Simulation summary

crystal, case, method, remark, free-surface segregation energy from an interstitial site in bulk Ag (negative if bound) (solute left where the cleavage finds it) [eV]
O solute at the Σ5(210)[001] STGB in fcc Ag, solute concentration at the boundary of 1 atom/0.75 nm², r²SCAN, not checked against measurements, -0.87